## TaMo$_{2}$TiSi$_{4}$ in #25, (100) biaxial strain, ε$_{∥}$ = +2.4%, ε$_{⊥}$ = 0
DFT-r2SCAN results
average distance from each atom to its closest neighbor: 2.627 Å
shortest Si–neighbor distance in the first coordination shell: 2.589 Å
maximum distance from Si to its first-shell neighbors: 3.123 Å

## Cd$_{2}$Zn$_{2}$SSe$_{2}$Te in #38
DFT-HSE06 results
computed lowest direct band-gap energy E$_{dir}$: 1.346 eV
hole effective mass (harmonic mean over directions): 0.274 m_0